Computed values

| formula | space group | method | result |
|---|---|---|---|
| Hf5Co4Zn | P4/mmm | r2SCAN meta-GGA | field gradient Vzz (Zn) 0.78 ×10²¹ V/m²; field gradient's asymmetry (Zn) 0.00; quadrupole coupling size (Zn) 2.29 MHz; highest NQR line (Zn) 0.686 MHz |
| SrCoPoO$_{5}$ | C2/c | r²SCAN+U | field gradient Vzz (Sr) 13.0 ×10²¹ V/m²; field gradient's asymmetry (Sr) 0.03; quadrupole coupling size (Sr) 96.0 MHz; highest NQR line (Sr) 16.0 MHz; field gradient Vzz (Co) 4.58 ×10²¹ V/m²; field gradient's asymmetry (Co) 0.21 |
| Rh$_{2}$MoGa intermetallic | P4/mmm | r2SCAN meta-GGA | field gradient Vzz (Ga) -2.65 ×10²¹ V/m²; field gradient's asymmetry (Ga) 0.00; quadrupole coupling size (Ga) 11.0 MHz; highest NQR line (Ga) 5.48 MHz |
| calcium yttrium zirconium nitride CaY$_{3}$Zr$_{2}$N$_{6}$ | C2/m | r2SCAN meta-GGA | field gradient Vzz (Ca) -1.48 ×10²¹ V/m²; field gradient's asymmetry (Ca) 0.85; quadrupole coupling size (Ca) 1.46 MHz; highest NQR line (Ca) 0.289 MHz; field gradient Vzz (Zr) -3.89 ×10²¹ V/m²; field gradient's asymmetry (Zr) 0.37 |
| monoclinic ZrO2 | P21/c | r2SCAN meta-GGA | field gradient Vzz (Zr) 5.54 ×10²¹ V/m²; field gradient's asymmetry (Zr) 0.05; quadrupole coupling size (Zr) 23.6 MHz; highest NQR line (Zr) 7.07 MHz |
| strontium gold scandium telluride SrAuScTe$_{3}$ | P2$_{1}$/m | r²SCAN+rVV10 | field gradient Vzz (Sr) 2.43 ×10²¹ V/m²; field gradient's asymmetry (Sr) 0.89; quadrupole coupling size (Sr) 17.9 MHz; highest NQR line (Sr) 2.78 MHz; field gradient Vzz (Sc) -1.05 ×10²¹ V/m²; field gradient's asymmetry (Sc) 0.74 |
| potassium silver bismuth chloride KAgBiCl$_{6}$ | C2 | r²SCAN+rVV10 | field gradient Vzz (K) -0.183 ×10²¹ V/m²; field gradient's asymmetry (K) 0.62; quadrupole coupling size (K) 0.266 MHz; highest NQR line (K) 0.141 MHz; field gradient Vzz (Ag) -8.66 ×10²¹ V/m²; field gradient's asymmetry (Ag) 0.03 |
| CsScCl$_{2}$F$_{2}$ | P4/mmm | r²SCAN+rVV10 | field gradient Vzz (F) 6.13 ×10²¹ V/m²; field gradient's asymmetry (F) 0.02 |
| NbFe4Ag | F-43m | r2SCAN meta-GGA | field gradient Vzz (Nb) 0.00 ×10²¹ V/m²; field gradient Vzz (Fe) -7.91 ×10²¹ V/m²; field gradient's asymmetry (Fe) 0.00; field gradient Vzz (Ag) 0.00 ×10²¹ V/m² |
| TbMo$_{6}$Se$_{8}$ Chevrel phase | - | r2SCAN meta-GGA | field gradient Vzz (Mo) -3.22 ×10²¹ V/m²; field gradient's asymmetry (Mo) 0.94; quadrupole coupling size (Mo) 1.71 MHz; highest NQR line (Mo) 0.457 MHz |
| Tl2Cd3F8 | C2/m | r2SCAN meta-GGA | field gradient Vzz (Tl) -3.19 ×10²¹ V/m²; field gradient's asymmetry (Tl) 0.65 |
| La3CoSi3 | P-1 | r2SCAN meta-GGA | field gradient Vzz (Co) -2.93 ×10²¹ V/m²; field gradient's asymmetry (Co) 0.70; quadrupole coupling size (Co) 29.7 MHz; highest NQR line (Co) 6.03 MHz |